Within DFT-r2SCAN, MgZnGeO4 (Imma) (remark: doubtful) is found to have a m_h* (harmonic average over directions) of 1.394 m₀. Within r²SCAN+D3(BJ)-ATM, InSeO3F (P2_1/m) is found to have a m_h* (harmonic average over directions) of 1.477 m₀. NaAgCdSnS4 (I-4) was studied in BLYP (remark: doubtful), where its m_h* (harmonic average over directions) equals 1.577 m₀. Within DFT-r2SCAN, SrAl2P2 (R-3m) is found to have a m_h* (harmonic average over directions) of 0.216 m₀. Within DFT-r2SCAN, In4BAsP2Sb2 (Cm) (remark: doubtful: the gap is so narrow that the bands may be inverted) is found to have a m_h* (harmonic average over directions) of 0.055 m₀. La3Tl3S3TeSe2 (Cm) was studied in DFT-PBEsol, where its m_h* (harmonic average over directions) equals 0.389 m₀, its Hill-averaged shear modulus G_H equals 18.87 GPa, its Hill-averaged Young's modulus equals 48.58 GPa, its largest normal-mode wavenumber at the simulation cell's Brillouin-zone center equals 223.5 cm^-1, its mixing energy relative to LaTlSSe and LaTlSTe in the R3m structure equals 3.420 meV atom⁻¹ and its polycrystalline Poisson's ratio ν (Hill average) equals 0.287. Within DFT-PBEsol, Sc2S2Se (Immm) is found to have a m_h* (harmonic average over directions) of 0.309 m₀, a Hill-averaged shear modulus G_H of 36.38 GPa, a Hill-averaged Young's modulus of 90.44 GPa, a polycrystalline Poisson's ratio ν (Hill average) of 0.243 and a speed of sound (longitudinal, polycrystalline) of 5.516 km s⁻¹. Within DFT-PBEsol, Na2Ca2PAs (P4mm) (remark: doubtful) is found to have a m_h* (harmonic average over directions) of 3.001 m₀. Within r²SCAN+D3(BJ), LaSc2H3At6 (Cm) is found to have a m_h* (harmonic average over directions) of 1.019 m₀. Within PBEsol+SOC, NaRhS2 (P-3m1) is found to have a m_h* (harmonic average over directions) of 1.305 m₀. Within DFT (LDA), MgCd4Te5 (R3m) is found to have a m_h* (harmonic average over directions) of 0.182 m₀. Ba3Sc2Cu2O5S2 (I4/mmm) was studied in GAM, where its m_h* (harmonic average over directions) equals 1.367 m₀. CsK2Co3Se6 (C2/m) was studied in DFT (LDA) (remark: doubtful), where its m_h* (harmonic average over directions) equals 1.754 m₀. Na2Hf3ZrN6 (Cm) was studied in optB88-vdW (remark: doubtful), where its m_h* (harmonic average over directions) equals 0.465 m₀. Within DFT-PBEsol, In4GaAsP4 (Imm2) is found to have a m_h* (harmonic average over directions) of 0.109 m₀, a Hill-averaged shear modulus G_H of 33.43 GPa, a Hill-averaged Young's modulus of 86.01 GPa, a polycrystalline Poisson's ratio ν (Hill average) of 0.286 and an empirical-model Hv of 5.049 GPa. ErLuV2O8 (I-4) was studied in DFT-HSE06, where its m_h* (harmonic average over directions) equals 2.316 m₀ and its maximum local spin moment equals 2.977 Bohr magnetons.